Computed values

1. Mo3 Ta1 W1 (I4mm): optB88-vdW electronic density of states near the Fermi level (within about 0.2 eV) 0.411 states/eV per atom